Computed values

Task: estimate the r²SCAN result for an O atom (bonded to 4 Zn; 3.41 Å from the defect) at an O vacancy (charge 0; the missing O was bonded to 2 Ga and 1 Zn; nearest metals In at 2.1 Å, Zn at 2.1 Å, Ga at 2.2 Å, Ga at 2.9 Å and In at 3.2 Å) in amorphous InGaZnO4 (remark: not checked against measurements; a learned potential made the glass; with the core hole its sign may differ).
Answer: O 1s binding energy shift without final-state effects, relative to the O average in the defect-free film -0.07 eV and O 1s BE shift (initial state only, same atom, defective minus pristine) 0.13 eV

Task: estimate the r²SCAN result for an O atom (bonded to 2 In and 1 Zn; 3.13 Å from the defect) at an O vacancy (charge +2; the missing O was bonded to 2 In, 1 Ga and 1 Zn; nearest metals In at 2.0 Å, Zn at 2.3 Å, Ga at 2.3 Å, In at 2.7 Å and In at 3.4 Å) in amorphous indium gallium zinc oxide with an atomic ratio of In:Ga:Zn = 4:2:3 (remark: not checked against measurements; a learned potential made the glass; the structure isn't a minimum in HSE06; without the cell's charged background, about 0.2 eV higher per unit of positive charge; with the core hole its sign may differ).
Answer: O 1s binding energy shift without final-state effects, relative to the O average in the defect-free film -0.21 eV and O 1s BE shift (initial state only, same atom, defective minus pristine) 0.11 eV

Task: estimate the r²SCAN result for an O atom (bonded to 1 In, 1 Ga and 2 Zn; 2.97 Å from the defect) at an O vacancy holding two H (charge +2; as one H on metal and a hydroxyl; the missing O was bonded to 2 In and 2 Zn; nearest metals Zn at 1.9 Å, In at 2.2 Å, In at 2.2 Å, Zn at 2.6 Å and Zn at 3.5 Å) in amorphous indium gallium zinc oxide with an atomic ratio of In:Ga:Zn = 2:1:1 (remark: not checked against measurements; a learned potential made the glass; without the cell's charged background, about 0.2 eV higher per unit of positive charge; with the core hole its sign may differ).
Answer: O 1s binding energy shift without final-state effects, relative to the O average in the defect-free film 0.01 eV and O 1s BE shift (initial state only, same atom, defective minus pristine) 0.19 eV

Q: What does r²SCAN give for an O atom (bonded to 4 Zn; 3.32 Å from the defect) at an O vacancy (charge +2; the missing O was bonded to 4 Zn; nearest metals Zn at 2.3 Å, Zn at 2.7 Å, Zn at 2.8 Å, Zn at 3.4 Å and Zn at 3.7 Å) in amorphous GaZnO_x (Ga/Zn = 1/5) (remark: not checked against measurements; a learned potential made the glass; without the cell's charged background, about 0.2 eV higher per unit of positive charge; with the core hole its sign may differ)?
A: The O 1s binding energy shift without final-state effects, relative to the O average in the defect-free film is 0.38 eV and the O 1s BE shift (initial state only, same atom, defective minus pristine) is 0.28 eV.

Task: estimate the r²SCAN result for an O atom (bonded to 2 Ga and 1 Zn; 3.75 Å from the defect) at interstitial H (charge +1; as a hydroxyl; nearest metals Ga at 2.4 Å, Ga at 2.4 Å, Ga at 2.7 Å, Ga at 2.8 Å and Ga at 3.2 Å) in amorphous indium gallium zinc oxide with an atomic ratio of In:Ga:Zn = 1:2:1 (remark: not checked against measurements; a learned potential made the glass; includes a lasting rearrangement of the glass; without the cell's charged background, about 0.2 eV higher per unit of positive charge; with the core hole its sign may differ).
Answer: O 1s binding energy shift without final-state effects, relative to the O average in the defect-free film 0.28 eV and O 1s BE shift (initial state only, same atom, defective minus pristine) 0.06 eV